Calculations on BaAgN<sub>2</sub> (P4/mmm) with SevenNet-l3i5 (machine-learned potential) yield an E<sub>f</sub> of 0.60 eV per atom. With r2SCAN, we obtain for LiYF<sub>4</sub> (P4/mmm) an E<sub>f</sub> of -3.99 eV per atom. Calculations on SrSe<sub>3</sub> (Pc) with rev-vdW-DF2 (remark: doubtful: it includes the strain energy of another functional's geometry) yield an E<sub>f</sub> of -1.01 eV per atom. Calculations on ScZr<sub>2</sub>Mg (I-4m2) with PBEsol yield an E<sub>f</sub> of 0.05 eV per atom. With LDA, we obtain for FeMnO<sub>3</sub> (R-3) (remark: doubtful: it includes the strain energy of another functional's geometry) an E<sub>f</sub> of -1.72 eV per atom. Calculations on Cd<sub>2</sub>Zn<sub>3</sub>O<sub>5</sub> (R3m) with LDA (remark: doubtful: it includes the strain energy of another functional's geometry) yield an E<sub>f</sub> of -1.46 eV per atom. Calculations on Li<sub>2</sub>Ga<sub>2</sub>SeTe<sub>3</sub> (C2) with r2SCAN yield an E<sub>f</sub> of -0.82 eV per atom. With r2SCAN, we obtain for AgCaAsO<sub>4</sub> (I-4) an E<sub>f</sub> of -1.72 eV per atom.